Calculated properties

NiSi2 in Fm-3m, Cr on Si's site by r2SCAN => Cr Bader charge 0.80 e, atomic magnetic moment of chromium 3.28 μB, defect relaxation volume -0.7 Å³, shortest chromium-nickel distance 2.48 Å, shortest chromium-silicon distance 2.63 Å